Simulation summary

LaO6SbSr2 (P2_1/c), at T = 300 K; r²SCAN; lattice thermal conductivity within one 100 nm grain (a): 1.8 W/(m K); lattice thermal conductivity within one 100 nm grain (b): 1.8 W/(m K); lattice thermal conductivity within one 100 nm grain (c): 1.7 W/(m K)
Al2BaP2 (P2_1/c), at T = 300 K; r²SCAN; median free path (heat carriers): 91 nm; median speed (heat carriers): 2.7 km/s; median lifetime (heat carriers): 25 ps